Calculated properties

| Formula | Symmetry | Theory | Remark | Result |
|---|---|---|---|---|
| Bi6GaNb3O18 | P1 | DFT (r2SCAN) | - | ΔE_hull 5 meV/atom; cohesive energy (E_coh) 5.12 eV/atom; calculated density 8.24 g/cm^3; E_form (SOC) -1.912 eV/atom |
| EuPtSn | Pnma | DFT (r2SCAN) | metallic, and in good metals electrons carry most of the heat | bulk-to-shear modulus ratio 2.73; v_l 3.45 km s⁻¹; transverse speed of sound 1.71 km s⁻¹; mean sound velocity v_m 1.92 km s⁻¹; Debye characteristic temperature 200 K; minimum phonon thermal conductivity 0.47 W/m-K |
| Sc4SBr6 | Pbam | r2SCAN+rVV10 | - | 3d orbital population per Sc atom (occupied states) 1.9; Sc 3d-band center vs. E_F (occupied states) -3.22 eV; 3p orbital population per S atom (occupied states) 4.6; S 3p-band center vs. E_F (occupied states) -6.08 eV; 4p orbital population per Br atom (occupied states) 5.4; Br 4p-band center vs. E_F (occupied states) -5.22 eV |
| rock-salt calcium selenide | Fm-3m | r2SCAN+rVV10 | - | conduction-band density-of-states effective mass 1.0 mₑ; conduction-band effective DOS at 300 K 2.6e+19 per cm³; energy separation to the next conduction band 3.02 eV; m_h 0.75 mₑ; density of states effective mass of holes 1.4 mₑ; N_v at 300 K 4.4e+19 per cm³ |
| Bi2O2(SO4) | C2/c | r2SCAN shifted to the HSE06 gap | - | refractive index at 589 nm normal to the bc plane 2.16; index of refraction for b-polarized light (589 nm) 2.25; refractive index n_c at 589 nm 2.25 |
| YSc4As5 | Immm | DFT (r2SCAN) | - | V_zz(Y) -2.55 ×10²¹ V/m²; asymmetry parameter η of the Y EFG tensor 0.04 |
| Zr5Zn4In | P4/mmm | DFT (r2SCAN) | metallic, and in good metals electrons carry most of the heat | bulk-to-shear modulus ratio 2.63; v_l 4.79 km s⁻¹; transverse speed of sound 2.41 km s⁻¹; mean sound velocity v_m 2.70 km s⁻¹; Debye characteristic temperature 301 K; minimum phonon thermal conductivity 0.75 W/m-K |
| SrPt2In4 | Pnma | DFT (r2SCAN) | - | 5d orbital population per Pt atom (occupied states) 9.1; Pt 5d-band center vs. E_F (occupied states) -3.25 eV; 5s orbital population per In atom (occupied states) 1.2; In 5s-band center vs. E_F (occupied states) -5.62 eV; 5p orbital population per In atom (occupied states) 2.1; In 5p-band center vs. E_F (occupied states) -3.11 eV |
| Ba2SnP2 | P21/c | r2SCAN+rVV10 | - | closest Sn–P contact distance 2.49 angstrom; closest Ba–P contact distance 3.15 angstrom |
| FrRbNaSb | P-3m1 | r2SCAN+rVV10 shifted to the HSE06 gap | - | long-wavelength index of refraction 2.66; high-frequency dielectric constant 7.06; real refractive index (589 nm) 2.71; Δn (long-wavelength limit) 0.094; birefringence at a wavelength of 589 nm 0.304; lowest photon energy with direct absorption coefficient α_dir ≥ 1 μm⁻¹ 1.02 eV |
| PtCu6Zn | P4/mmm | DFT (r2SCAN) | - | small-sphere absorption in water over the 400–700 nm range 23 μm²/μm³; small-sphere absorption in water over the 700–1350 nm range 2.7 μm²/μm³ |
| Li2Sn3Br8 | C2/m | hybrid DFT (HSE06) | - | calculated E_g^dir 3.14 eV; calculated E_g^SOC 3.09 eV; calculated lowest direct bandgap including spin-orbit interaction 3.09 eV |
| C12H9Cl2CuN3S | Cc | hybrid DFT (HSE06) | - | maximum absolute site-projected moment within Cu spheres 0.68 μB |
| NaPbCrF6 | P-31c | r2SCAN+U | - | V_zz(Na) 0.67 ×10²¹ V/m²; asymmetry parameter η of the Na EFG tensor 0.00; Na quadrupolar coupling magnitude 1.68 MHz; maximum sodium nuclear quadrupole resonance (NQR) frequency 0.838 MHz; V_zz(Pb) -1.80 ×10²¹ V/m²; asymmetry parameter η of the Pb EFG tensor 0.00 |
| BaRh3GeB | Cmcm | DFT (r2SCAN) | - | small-sphere absorption in water over the 400–700 nm range 16 μm²/μm³; small-sphere absorption in water over the 700–1350 nm range 5.0 μm²/μm³ |
| Nb2PTe2 | R-3m | r2SCAN+rVV10 | - | mean atoms-in-molecules (AIM) charge on Nb 1.31 e; mean atoms-in-molecules (AIM) charge on P -1.55 e; mean atoms-in-molecules (AIM) charge on Te -0.53 e |